| crystal | case | functional | remark | segregation energy from the same sort of site in bulk CuAl2 (negative if bound) (most stable site) [eV] |
|---|---|---|---|---|
| interstitial B at the (112)[1-10] symmetric tilt grain boundary in θ-CuAl2 | 1.21 solute atoms per nm² | RPBE | not checked against measurements; may include another fault beside the boundary; a lower structure may exist; the solute's site lies off the boundary plane; the functionals disagree on the sign | 0.04 |